Simulation summary

compound & symmetry & functional & enthalpy of mixing ΔH_mix from the R3 end members ScIn2GaO6 and ScAl2GaO6 [meV atom⁻¹] \\
\hline
rhombohedral ScAlInGaO6 & R3, No. 146 & LDA & -4.188 \\